MACE-MPA-0+D3(BJ) (machine-learned potential) gives orthorhombic ordered Hg0.25Zn0.75S0.5Se0.5 (Amm2, orthorhombic) (ε_biax = +1% in the (010) plane) an atomic volume of 22.9 Å3/atom.
PBE+D3(BJ) gives trigonal ordered WSe1.5Te0.5 (P3m1, trigonal) an atomic volume of 20.9 Å3/atom.
GGA-PBEsol gives tetragonal cadmium lead phosphide CdPbP2 (P-4m2, tetragonal) (under 2 GPa) a lowest q = 0 optical phonon frequency ν_opt (minus sign if imaginary) of 43.21 cm^-1.
GGA-PBE gives tetragonal molybdenum chromium boride MoCrB2 (I41md, tetragonal) an atomic volume of 9.4 Å3/atom.
revTPSS predicts that tetragonal ordered PbHf0.5Ti0.5O3 (P4/mmm, tetragonal) (remark: doubtful: it includes the strain energy of another functional's geometry) has a formation energy from the elements of -2.44 eV per atom.
HSE06@PBE predicts that monoclinic ordered GeS0.5Se0.25Te0.25 (Pm, monoclinic) has a computed min. direct gap of 0.524 eV.
DFT-LDA gives orthorhombic mercury lithium telluride HgLiTe (Pnma, orthorhombic) an average DOS within approximately ±0.4 eV of the Fermi level of 0.283 states/eV per atom.
GGA-PBEsol predicts that monoclinic chromium aluminum arsenide Cr2AlAs (P21, monoclinic) has a net magnetic moment μ of 0.23 Bohr magnetons per atom.
PET-OMat-S (machine-learned potential) gives rhombohedral Ga3AgSn intermetallic (R3m, rhombohedral) (remark: doubtful: it relaxed to a cell whose proportions differ from the given one's by over 8%) an atomic volume of 20.7 Å3/atom.
LAK gives rhombohedral Zr3Si3N8 (R3, rhombohedral) an electron band mass of 1.01 m₀.
PBEsol+D3(BJ) gives MgB2F8 (P-3m1) (remark: doubtful: it includes the strain energy of another functional's geometry) a formation energy from the elements of -3.07 eV per atom.
PET-MAD-S 1.6 (machine-learned potential) predicts that monoclinic titanium tantalum niobium carbide TiTa2NbC4 (P2/m, monoclinic) (ε_biax = -0.75% in the (001) plane) has an energy relative to the unstrained structure of 1.677 meV atom⁻¹ and an average in-plane stress (tensile positive) of -3.320 GPa.